the surface reaction CH3C_ads → CH2C_ads + H_ads on single-crystal Ru(10-15) was studied in rev-vdW-DF2 (remark: not checked against measurements), where its ΔrE for separately adsorbed species equals -0.45 eV.